Calculated properties

atomic H adsorbed on Si-terminated PtSi(011) (axes b < a < c) precovered with 3.8 CH2CHCH2 per nm², 1.58 nm² cell | rev-vdW-DF2 | nearest-neighbour H_ads–Si_surf distance: 1.50 angstrom
atomic H adsorbed on Si-terminated C54-TiSi2(111) precovered with 6.6 I per nm², supercell area of 1.36 nm² | rev-vdW-DF2 (remark: the surface itself rearranges) | nearest-neighbour H_ads–Si_surf distance: 1.56 angstrom | nearest-neighbour H_ads–Ti_surf distance: 1.93 angstrom